Calculated properties

Q: What does DFT (PBEsol) give for Li2In2Se3Te in C2?
A: The calculated direct band gap is 1.452 eV.

Task: estimate the HSE06 hybrid DFT result for SrMgAu2Sn2 in P-3m1 (using the SrMgAu2Ga2 cell parameters).
Answer: softest optical mode frequency at q = 0 (negative if unstable) 52.10 cm-1

Task: estimate the Hartree-Fock result for Cs4Sn4BrCl11 in Pm.
Answer: atomic volume 39.3 Å3/atom

Task: estimate the DFT (PBEsol) result for FeGaGe in F-43m (remark: without LO-TO splitting).
Answer: top zone-centre optical mode 224 cm-1

Task: estimate the DFT (PBEsol) result for Ca2Ag5AuGa4 in Immm.
Answer: K_0 83 GPa

Q: What does DFT (PBEsol) give for Mg2SnGeAs4 in I-4?
A: The average electron effective mass is 0.06 m0.

Q: What does HSE06 hybrid DFT give for BaSrCa2Sn2 in Pmn21?
A: The softest optical mode frequency at q = 0 (negative if unstable) is 58.76 cm-1.

Task: estimate the DFT (PBEsol) result for In5P3Sb2 in R3m (remark: without LO-TO splitting).
Answer: top zone-centre optical mode 307 cm-1

Q: What does HSE06 hybrid DFT give for Ta4GaSiN2 in P-6m2?
A: The average DOS within approximately ±0.2 eV of the Fermi level is 0.301 states/eV per atom.

Task: estimate the r2SCAN meta-GGA result for ZrIrCu in Cmcm (P = 10 GPa).
Answer: atomic volume 15.6 Å3/atom

Q: What does PET-OMat-S (machine-learned potential) give for Al2PAs in R-3m?
A: The K_0 is 66 GPa.

Q: What does MACE-MPA-0 (machine-learned potential) give for RuPtAl2 in P4/mmm?
A: The single-crystal elastic constant C44 is 113.3 GPa, the Poisson's ratio ν_H in the Hill approximation is 0.297, the longitudinal acoustic velocity (polycrystalline average) is 5.849 km/s, the speed of sound (shear waves, polycrystal) is 3.141 km/s and the Debye temperature (elastic) is 434.4 K.

Task: estimate the r2SCAN meta-GGA result for BaGa2O4 in C2.
Answer: average electron effective mass 0.38 m0

Task: estimate the evGW@r2SCAN result for GeSiO4 in I41md (uniaxial [110] strain of -1%).
Answer: calculated VBM–CBM gap 6.76 eV

Task: estimate the HSEsol result for Cd3N2 in C2/m (using the Ca3N2 cell parameters).
Answer: calculated VBM–CBM gap 0.00 eV

Q: What does mBEEF give for Ta3Ir2In3 in P-62m?
A: The average DOS within approximately ±0.2 eV of the Fermi level is 0.541 states/eV per atom.